DFT results

DFT-HSE06 gives Sr2Y2AgAuSe6 [Amm2] a mean Au–neighbor distance (4 nearest neighbors) of 2.621 Å.